compound	space group	method	average volume per atom [A^3/atom]
MgZn5S5Se	Cm	DFT (r2SCAN)	21